Simulation summary

Compound; Space group; System; Method; Remark; Result
YBi2O4Br; P4/mmm; -; HSE06; -; computed Eg (direct) 2.82 eV
InAlS3; R3m; -; HSE06; -; net spin moment 0.00 μB per atom
CsCl-type RuGa; -; (110) surface plane; r²SCAN; -; surface energy per unit area 1.89 J/m^2
La3ThN4; Pm-3m; -; r²SCAN; -; cell volume per atom 18.2 Å3/atom
Lu3Ni7B2; P6_3/mmc; (0001) surface plane; r²SCAN; on (0001), nearest to Ni; r2SCAN dissociative adsorption energy of H2 (adjacent fragments) -1.86 eV
rock-salt SnAs; Fm-3m; (110) surface; r²SCAN; -; vacuum work function 4.62 eV
4H-SiC grown at T = 1425 °C with anion share 0.3 and doped with Ga to 10^17 cm^-3; -; -; HSE06 defect energies in mass action; an upper limit; log10 of the compensating charge density in cm⁻³ 12
LuScN2; R-3m; -; TASK; -; computed electronic band gap 0.68 eV